Calculated properties

Sc12ZnIn3 in P4/mmm, Pb-for-In substitution (site 2 of 2), 1 out of 6 by optB88-vdW (remark: doubtful: it includes the strain energy of another functional's geometry) => substitutional energy 0.0 eV
Cs3RbK2Bi2 in P3m1, Na substituting for Rb, 1 in 4 by r2SCAN+SOC (remark: doubtful: it includes the strain energy of another functional's geometry) => substitutional energy 0.4 eV
Sr2Pt5Ag5 in Pmmm, Ni-for-Pt substitution (next to 5 Ag and 3 Pt), 1 out of 10 by DFT (LDA) (remark: doubtful: it includes the strain energy of another functional's geometry) => substitutional energy 0.9 eV
RuAl2 in Fddd, Na-for-Al substitution, 1 out of 32 by PET-OMat-S (machine-learned potential) => substitutional energy 2.9 eV
AuAg2GeSe4 in I-4, Sb-for-Ag substitution (site 2 of 2), 1 out of 8 by DFT-HSE06 => substitutional energy -0.6 eV
Cd2SnO4 in Pbam, H-for-O substitution (4-fold site), 1 out of 16 by DFT-r2SCAN => substitutional energy 4.4 eV
ScHfIr2 in P4/mmm, Fe-for-Ir substitution, 1 out of 16 by DFT-r2SCAN => substitutional energy 1.9 eV
MnP-type PdSi in Pnma, Mg substituting for Pd, 1 in 16 by TM (remark: doubtful: it includes the strain energy of another functional's geometry) => substitutional energy 1.8 eV
TiAu8 in I4/mmm, Pd-for-Au substitution (next to 11 Au and 1 Ti), 1 out of 24 by DFT (LDA) (remark: doubtful: it includes the strain energy of another functional's geometry) => substitutional energy -0.3 eV
A15 V3Sn in Pm-3n, Re substituting for V, 1 in 24 by DFT-r2SCAN => substitutional energy -0.3 eV
Mo3ReS6Se2 in Imm2, vanadium-for-Mo substitution (next to 6 S), 1 out of 6 by PET-OMAD-S (machine-learned potential) (remark: doubtful: it includes the strain energy of another functional's geometry) => substitutional energy -1.2 eV
Sn2Ge2S3Se5 in P3m1, In-for-Sn substitution (next to 6 Se), 1 out of 6 by DFT-r2SCAN (remark: doubtful: it includes the strain energy of another functional's geometry) => substitutional energy 0.3 eV